Simulation summary

a free-standing (010) film of 6 cation layers cut from polar orthorhombic (Pca21) HfO2, polar axis c, 2×1 cell, bare, doped with 2 Al for Hf and 1 O vacancy per 53 Å² cell, dopants in the middle layers / r²SCAN on r²SCAN+rVV10 geometries (remark: not checked against measurements; the doped film is only metastable; its sign can depend on which middle layer the dopants took) / change on doping in the vacuum-level step (face with the higher vacuum level before doping minus face with the lower vacuum level before doping): 0.25 eV
a free-standing (001) film of 6 cation layers cut from polar orthorhombic (Pca21) Hf0.5Zr0.5O2, polar axis c, Hf and Zr in alternate planes, 1×2 cell, with 2 × (OH⁻ added on the positive face and H⁺ added on the negative face), doped with 2 Sm for Hf and 1 O vacancy per 53 Å² cell, dopants in the outermost cation layer at the polarization's negative face / PBEsol on r²SCAN+rVV10 geometries (remark: not checked against measurements; includes a lasting rearrangement of the host; sensitive to the arrangement of H) / change on doping in the vacuum-level step (polarization's positive face minus polarization's negative face): -0.71 eV
unsupported (001) nanosheet comprising 6 cationic layers of orthorhombic Pca21-Hf0.5Zr0.5O2, polar axis c, Hf and Zr in alternate planes, 1×2 cell, with 2 × (OH⁻ added on the positive face and H⁺ added on the negative face), doped with 2 Sc for Hf and 1 O vacancy per 53 Å² cell, dopants in the middle layers / r²SCAN on r²SCAN+rVV10 geometries (remark: not checked against measurements; includes a rearrangement of a face; sensitive to the arrangement of H; its sign can depend on which middle layer the dopants took) / change on doping in the vacuum-level step (polarization's positive face minus polarization's negative face): -1.26 eV
a free-standing (111) film of 6 cation layers cut from polar orthorhombic (Pca21) ZrO2, polar axis c, 1×2 cell, with 2 × (OH⁻ added on the positive face and H⁺ added on the negative face), doped with 1 Si for Zr per 92 Å² cell, dopants in the outermost cation layer at the polarization's positive face / LDA on r²SCAN+rVV10 geometries (remark: not checked against measurements; includes a lasting rearrangement of the host; sensitive to the arrangement of H) / change on doping in the vacuum-level step (polarization's positive face minus polarization's negative face): -0.14 eV
isolated slab with 6 metal-atom layers built from bulk P21/c HfO2 in the (-111) orientation, with 2 H2O taken up on each face, doped with 1 Ti for Hf per 44 Å² cell, dopants in the outermost cation layer / r²SCAN on r²SCAN+rVV10 geometries (remark: not checked against measurements; sensitive to the arrangement of H) / change on doping in the vacuum-level step (face near the dopants minus far face): 0.16 eV
unsupported (111) nanosheet comprising 6 cationic layers of orthorhombic Pca21-ZrO2, polar axis c, 1×2 cell, with 2 × (OH⁻ added on the positive face and H⁺ added on the negative face), doped with 2 La for Zr and 1 O vacancy per 92 Å² cell, dopants in the middle layers / r²SCAN+rVV10 (remark: not checked against measurements; sensitive to the arrangement of H; its sign can depend on which middle layer the dopants took) / change on doping in the vacuum-level step (polarization's positive face minus polarization's negative face): -0.79 eV
t-ZrO2 (101) slab in vacuum (P42/nmc, 6 cation layers), indexed on a 3.6 × 3.6 × 5.2 Å cell, with 2 H2O taken up on each face, doped with 2 Gd for Zr and 1 O vacancy per 45 Å² cell, dopants in the second cation layer / r²SCAN+rVV10 (remark: not checked against measurements; includes a lasting rearrangement of the host; sensitive to the arrangement of H) / change on doping in the vacuum-level step (face near the dopants minus far face): -0.76 eV
a free-standing (111) film of 6 cation layers cut from polar orthorhombic (Pca21) Hf0.5Zr0.5O2, polar axis c, Hf and Zr in alternate planes, with 1 × (OH⁻ added on the positive face and H⁺ added on the negative face), doped with 2 Y for Hf and 1 O vacancy per 45 Å² cell, dopants in the middle layers / r²SCAN on r²SCAN+rVV10 geometries (remark: not checked against measurements; the doped film is only metastable; sensitive to the arrangement of H; its sign can depend on which middle layer the dopants took) / change on doping in the vacuum-level step (polarization's positive face minus polarization's negative face): 0.08 eV
unsupported (100) nanosheet comprising 6 cationic layers of orthorhombic Pca21-Hf0.5Zr0.5O2, polar axis c, Hf and Zr in alternate planes, 1×2 cell, bare, doped with 1 N for O and 1 F for O per 51 Å² cell, dopants in the middle layers / r²SCAN on r²SCAN+rVV10 geometries (remark: not checked against measurements; the doped film is only metastable; its sign can depend on which middle layer the dopants took) / change on doping in the vacuum-level step (face with the higher vacuum level before doping minus face with the lower vacuum level before doping): -0.43 eV
isolated AlN(0001) slab of 7 cation planes built from the P6_3mc wurtzite phase, 2×2 cell, with 3 × (OH⁻ added on the positive face and H⁺ added on the negative face), doped with 1 Y for Al per 33 Å² cell, dopants in the middle layers / r²SCAN on r²SCAN+rVV10 geometries (remark: not checked against measurements; sensitive to the arrangement of H; its sign can depend on which middle layer the dopants took) / change on doping in the vacuum-level step (polarization's positive face minus polarization's negative face): -0.20 eV
t-Hf0.5Zr0.5O2 (101) slab in vacuum (P42/nmc, 6 cation layers), indexed on a 3.6 × 3.6 × 5.2 Å cell, Hf and Zr in alternate planes, with 2 H2O taken up on each face, doped with 2 Gd for Hf and 1 O vacancy per 45 Å² cell, dopants in the second cation layer at the face with the higher vacuum level before doping / r²SCAN+rVV10 (remark: not checked against measurements; includes a lasting rearrangement of the host; includes a move of the O vacancy to the surface; sensitive to the arrangement of H) / change on doping in the vacuum-level step (face with the higher vacuum level before doping minus face with the lower vacuum level before doping): -1.75 eV
unsupported (001) nanosheet comprising 6 cationic layers of orthorhombic Pca21-ZrO2, polar axis c, 1×2 cell, with 2 × (OH⁻ added on the positive face and H⁺ added on the negative face), doped with 1 Ca for Zr and 1 O vacancy per 53 Å² cell, dopants in the outermost cation layer at the polarization's positive face / LDA on r²SCAN+rVV10 geometries (remark: not checked against measurements; the doped film is only metastable; sensitive to the arrangement of H) / change on doping in the vacuum-level step (polarization's positive face minus polarization's negative face): 0.79 eV